Formula & Symmetry & Method & Remark & Result \\
\hline
LiHf(CO3)(PO4) & #31 & r2SCAN meta-GGA & - & d_NN(C–O) 1.23 Å; d_NN(P–O) 1.52 Å; d_NN(Li–O) 1.88 Å; d_NN(Hf–O) 1.99 Å \\
Rb2TbHoO4 & P2/m & HSE06 hybrid DFT & 4f levels left out & computed smallest valence-to-conduction band separation at the same k-point 5.07 eV \\
cesium manganese scandium selenide (CsMnScSe3) & #63 & r2SCAN+rVV10 & - & occupied Se 4p band centre relative to the VBM -2.13 eV \\
RbCa(CO3)2 & #15 & HSE06 hybrid DFT & - & computed spin-resolved band gap (one channel) 7.61 eV \\
vanadium iron silicide (VFe6Si) & #123 & r2SCAN meta-GGA & - & local magnetic moment on V -1.53 μ_B; local magnetic moment on Si -0.10 μ_B \\
intermetallic Mo2Fe3Co & #194 & r2SCAN meta-GGA & - & mean atomic volume 13 Å³ per atom \\
strontium palladium zinc antimonide (Sr2Pd3ZnSb4) & #115 & r2SCAN meta-GGA & - & reflectance at a wavelength of 450 nm 40 %; reflectance at a wavelength of 550 nm 33 %; reflectance at a wavelength of 633 nm 38 %; reflectance at a wavelength of 650 nm 39 % \\
calcium titanium tin oxide (Ca2Ti2SnO8) & #12 & r2SCAN meta-GGA & - & elastic modulus c46 -9.6 GPa \\